Simulation summary

the reaction SiH2I* → SiH2* + I* on Si-terminated Mo3Si(110) by rev-vdW-DF2 (remark: this method missed its lab check) -> E_a from the adsorbed reactant 0.21 eV
interstitial O in a stack of orthorhombic Hf0.5Zr0.5O2 between W(001) electrodes, 6.6 Å from the electrode's outer plane at interface 1, in the orthorhombic Hf0.5Zr0.5O2, 7.5×10¹³ per cm² by LAK (remark: one site in one model; the defect moves or rebonds away from this site; includes a wider rearrangement of the stack; far spins add noise; only one void was searched; not checked against measurements) -> E_form (E_F = electrode Fermi level, μ referenced to molecular O2) -4.77 eV
rutile-type TiO2 with 1 Sn substituted for Ti per 8 formula units, (110) epi layer, fully strained to IrO2, sp. gr. P1 by DFT (LDA) (remark: not checked against measurements) -> elastic strain energy relative to the stress-free state 127.6 meV per formula unit, average biaxial stress (+ tensile, − compressive) 5.8 GPa, in-plane strain imposed via the basal lattice parameter (positive = tensile) -3.01 %, in-plane epitaxial strain applied through c (positive for tension) 6.32 %
Rh5Si3 (space group Pbam), r²SCAN geometry, c < a < b setting by DFT (r2SCAN) -> ⟨v_F⟩ 3.03 ×10⁵ m/s
gas-phase reaction [In(OtBu)]2 → 2 In(OtBu) by a collision-limit estimate on ωB97M(2)//PBE0-D3(BJ) (remark: not checked against measurements) -> log10 of an upper bound on the high-pressure rate constant in s⁻¹ at 200 °C 3.5, log10 of an upper bound on the high-pressure rate constant in s⁻¹ at 300 °C 6.4, log10 of an upper bound on the high-pressure rate constant in s⁻¹ at 400 °C 8.4
YRhGa (space group Pnma), r2SCAN structure, axes b < a < c by r2SCAN + spin-orbit coupling + Boltzmann transport with a constant mean free path (remark: not checked against measurements) -> transverse orbital magnetoresistance Δρ/ρ at Bλ = 100 T nm (averaged over three axes) 3.5 %, transverse orbital magnetoresistance Δρ/ρ at Bλ = 1000 T nm (averaged over three axes) 74 %, ordinary (orbital) longitudinal magnetoresistance averaged over three axes at a field–mean-free-path product of 100 T nm 1.4 %, ordinary (orbital) longitudinal magnetoresistance averaged over three axes at a field–mean-free-path product of 1000 T nm 23 %
a-InGaZnO4 (cooling rate 270 K/ps), O atom (bonded to 1 In, 1 Ga and 1 Zn; 3.52 Å from the defect) at an O vacancy holding two H (charge 0; as two H on metals; the missing O was bonded to 2 In, 1 Ga and 1 Zn; nearest metals Ga at 1.8 Å, In at 2.2 Å, In at 2.3 Å, Zn at 2.3 Å and In at 3.6 Å) by DFT (r2SCAN) (remark: not checked against measurements; a learned potential made the glass; with the core hole its sign may differ) -> initial-state O 1s core-level shift (CLS) from the mean O binding energy in the defect-free film -0.42 eV, initial-state contribution to the O 1s binding energy shift, referenced to the same atom with no defect present 0.02 eV
interstitial H in amorphous In-Ga-Zn oxide (In:Ga:Zn = 3:1:1), 168-atom sample no. 5, Fermi level at the conduction band minimum, against ½H2 by DFT (r2SCAN) (remark: a learned potential made the glass; the activation energy is too high, to judge by measurements) -> sum of the lowest formation energy and the long-range migration barrier, charge +1 -0.03 eV
formation of MoN(CO)3* and H* from Mo(NH)(CO)3* on the Mo/N-terminated β-Mo2N(001) slab by RPBE//rev-vdW-DF2 (remark: this method puts whole depositions too far uphill) -> reaction energy relative to isolated adsorbed species, without coadsorbate interactions 0.36 eV
monoclinic (P21/c) HfO2 with N on 9.38% of the anion sites and compensating vacancies on 4.69% of the O sites, stress-free, Hf32O55N6 cell by r2SCAN+rVV10 (remark: not checked against measurements) -> average ion-clamped dielectric constant ε_∞ 4.81
diamond cubic silicon (space group Fd-3m), nearest-neighbor Ga_Si–Vac_Si pair, in the lowest-energy configuration along its migration path by DD-r2SCAN (remark: the same calculation in r2SCAN missed its lab check) -> lowest principal elastic dipole moment at charge -1 and E_F = E_v (positive sign: defect expands the lattice) -8.9 eV, intermediate principal value of the force dipole tensor (elastic dipole, positive for dilation of the crystal) in the -1 charge state, E_F at the valence band top -2.6 eV, highest principal component of the elastic dipole tensor, P_max (charge state -1, Fermi level at the valence band maximum, positive for expansion of the host) -2.6 eV
clean copper (111) surface, bis(cyclopentadienyl)cobalt adsorbed on a full inhibitor layer of aniline (bound by aniline → C6H6N* + ½ H2; 5.4 per nm²), 1.48 nm² surface unit cell by rev-vdW-DF2//r2SCAN+rVV10 (remark: not checked against measurements) -> adsorption energy for molecular (undissociated) adsorption, negative if favorable -0.61 eV
methylated amorphous SiO2 (a model of SiOCH), with 2.8 Si-CH3 and 1.4 OH per nm², inhibitor layer of 1,3-dimethylimidazol-2-ylidene (bound by IMe + H* → C5H9N2*), 1.45 nm² cell by ωB97M-V//r2SCAN+rVV10 (remark: r2SCAN+rVV10 missed its lab check on layers' densities and losses; one more molecule would fit; one patch of a glass that a learned potential made; the slab may have a lower form; this layer may not form) -> coverage at saturation, defined by site exhaustion or by further molecules gaining over 0.7 eV less than the first 0.7 molecules per nm²
gas-phase dissociation i-Si4H10 → SiH(SiH3)2 + SiH3 by PBE0-D3(BJ)//ωB97X-D3(BJ) (remark: not checked against measurements) -> D_0 3.08 eV
hydrogenated amorphous SiCN with 39 atomic percent hydrogen (simulated as Si36N22C28H54), reaction Si-N + H2 → Si-H + H-N of one molecule with one Si-N bond, mean value for 3 representative bonds by PBE0-D3(BJ) on r2SCAN+rVV10 geometries (remark: the same calculation in r2SCAN+rVV10 missed its lab check on reaction energies; the glass is a bond-switching model) -> energy change on reaction, starting from the free gas and the gas-free glass (negative when favoured) 1.04 eV
Mg-substituted wurtzite ZnO (16.7% cation-site substitution), (0001) film, -2% biaxial strain, one Zn40Mg8O48 SQS by DFT (PBEsol) (remark: the same calculation in HSE06 missed its lab check) -> calculated E_gap (counting any defect levels) 1.08 eV